Simulation summary

Cs3W2Si2N8 (space group Pmm2) by r²SCAN => modulus of rigidity 50 GPa, E-modulus 132 GPa
ZrTe₂O₈ (space group P2, monoclinic) by r²SCAN => modulus of rigidity 59 GPa, E-modulus 149 GPa
Mn₅Al₄Bi intermetallic (space group P4/nmm, tetragonal) by r²SCAN => modulus of rigidity 31 GPa, E-modulus 78 GPa
wurtzite Ge₀.₅Si₀.₅ (space group P6₃mc, hexagonal) by r2SCAN+rVV10 => modulus of rigidity 64 GPa, E-modulus 153 GPa
AlZr₂C MAX phase by PBEsol => modulus of rigidity 96 GPa, E-modulus 233 GPa
Rb₂WO₃F₄ (space group Cmc2₁, orthorhombic) by r2SCAN+rVV10 => modulus of rigidity 9 GPa, E-modulus 23 GPa
Y5CdSi6Te18 (space group P321) by r2SCAN+rVV10 => modulus of rigidity 12 GPa, E-modulus 30 GPa
La2CoO4 (space group I4/mmm) by r²SCAN => modulus of rigidity 57 GPa, E-modulus 149 GPa
K₂AuBi intermetallic (space group Cmcm, orthorhombic) by r²SCAN => modulus of rigidity 7 GPa, E-modulus 19 GPa
Co₅Pt₇ intermetallic (space group Cm, monoclinic) by r²SCAN => modulus of rigidity 86 GPa, E-modulus 229 GPa
W₈MnCa₆NaO₃₂ (space group P1, triclinic) by r2SCAN+U+rVV10 => modulus of rigidity 33 GPa, E-modulus 86 GPa
HfScMgRb₃O₆ (space group P6̄c2, hexagonal) by r2SCAN+rVV10 => modulus of rigidity 62 GPa, E-modulus 155 GPa
Sr8O7 (space group P4/mmm) by r2SCAN+rVV10 => modulus of rigidity 53 GPa, E-modulus 129 GPa
Co₁₀Sb₃ (cobalt antimonide) (space group P6₃/mmc, hexagonal) by r²SCAN => modulus of rigidity 29 GPa, E-modulus 80 GPa
Fe₆CoGe (iron cobalt germanide) (space group R3̄m, rhombohedral) by r²SCAN => modulus of rigidity 70 GPa, E-modulus 185 GPa
BiScO₄ (bismuth scandium oxide) (space group P4/m, tetragonal) by r²SCAN => modulus of rigidity 28 GPa, E-modulus 75 GPa
In₃ZnAs₃Se (space group R3m, rhombohedral) by r2SCAN+rVV10 => modulus of rigidity 28 GPa, E-modulus 73 GPa
HfZr3N4 (space group Pm-3m) by PBEsol => modulus of rigidity 164 GPa, E-modulus 410 GPa
Cu₂Au₁₃ intermetallic (space group P1̄, triclinic) by r²SCAN => modulus of rigidity 19 GPa, E-modulus 55 GPa
Cs₂Lu₂Ti₃O₁₀ (cesium lutetium titanium oxide) (space group C2/c, monoclinic) by r2SCAN+U+rVV10 => modulus of rigidity 47 GPa, E-modulus 118 GPa
GaAsO3 (space group P6322) by r2SCAN+rVV10 => modulus of rigidity 30 GPa, E-modulus 77 GPa
NiCu₃₅Ge₄ (nickel copper germanide) (space group Pmm2, orthorhombic) by PBEsol => modulus of rigidity 52 GPa, E-modulus 140 GPa
Ac₃BaSbTe₃ (space group P4/mmm, tetragonal) by r2SCAN+rVV10 => modulus of rigidity 25 GPa, E-modulus 65 GPa
YBaHO₂ (space group P4/mmm, tetragonal) by r²SCAN => modulus of rigidity 59 GPa, E-modulus 146 GPa